Simulation summary

Within HSE06 hybrid DFT, cadmium substituting for magnesium (CdMg) in Y3Mg4Sr [P4/mmm, no. 123] (1 of 16 replaced) (remark: doubtful: it includes the strain energy of another functional's geometry) is found to have a ΔE_sub of -0.58 eV.
Within HSE06+D3(BJ), P substituting for S (site 3 of 4) in TaNb2WS8 [P-6m2] (1 in 32) (remark: doubtful: the cells may differ in a second way, such as a distortion that only some of them made, so their differences needn't come from the stated change) is found to have a D(E) averaged from about 0.4 eV below to about 0.4 eV above EF of 0.371 states/eV per atom.
Oxygen substituting for nitrogen (ON) in In3La9N2 [P-3m1, no. 164] (1 of 4 replaced) was studied in HSE06 hybrid DFT, where its D(E) averaged from about 0.4 eV below to about 0.4 eV above EF equals 0.599 states/eV per atom.
SnCoRuMn [F-43m, no. 216] was studied in DFT (PBEsol), where its volume equals 13.8 A^3/atom.
Within HSE06 hybrid DFT, CaCsSbBr6 (11-20) [P312, no. 149] (11.0-Å-thick slab) is found to have an E_surf of 0.15 J m-2.
Zn2Si3O8 [C2/m, no. 12] was studied in HSE06 hybrid DFT, where its cell length a equals 12.30 angstrom, its b equals 2.750 angstrom and its lattice parameter c equals 9.166 angstrom.
Si8Ge5Sn3 [Cm] was studied in r2SCAN meta-GGA, where its cell length a equals 17.59 angstrom, its b equals 4.025 angstrom and its lattice parameter c equals 13.45 angstrom.
ZnIr3Sc2 (10-10) [P-3m1, no. 164] (11.5-Å-thick slab) was studied in r2SCAN meta-GGA, where its E_surf equals 2.22 J m-2.
Within HSE06 hybrid DFT, Pb5S3Se2 (110) [I4/mmm, no. 139] (9.0-Å-thick slab) is found to have a computed VBM–CBM gap of 1.39 eV.
GaScO3 (10-10) [P6_3/mmc, no. 194] (8.6-Å-thick slab) was studied in DFT (PBEsol), where its E_surf equals 0.91 J m-2.
Titanium substituting for ytterbium (TiYb) in HgYb [Pm-3m, no. 221] (1 of 16 replaced) was studied in DFT (PBEsol) (remark: doubtful), where its ΔE_sub equals 1.71 eV.
Antimony substituting for tellurium (SbTe) (next to 1 Cd and 5 Pb) in CdPb5Se3Te3 [P1, no. 1] (1 of 6 replaced) was studied in r2SCAN meta-GGA, where its ΔE_sub equals 1.53 eV.
Neutral nickel on the titanium site (NiTi) (next to 4 Co, 2 Ni and 5 Si) in NiCoTi2Si2 [Pmc2_1, no. 26] (24-atom supercell, elemental reference states) was studied in DFT (PBEsol), where its E_f equals 1.73 eV.
AlPtSc (001) [Pnma, no. 62] (7.5-Å-thick slab) was studied in HSE12s+SOC, where its D(E) averaged from about 0.2 eV below to about 0.2 eV above EF equals 0.450 states/eV per atom.
Nickel substituting for aluminum (NiAl) (site 2 of 3) in Al6Ga2Sr [P4/mmm, no. 123] (1 of 24 replaced) was studied in HISS+SOC (remark: doubtful), where its D(E) averaged from about 0.4 eV below to about 0.4 eV above EF equals 0.313 states/eV per atom.
AlPdZr2 [P4/mmm, no. 123] was studied in r2SCAN+D3(BJ), where its D(E) averaged from about 0.2 eV below to about 0.2 eV above EF equals 0.650 states/eV per atom.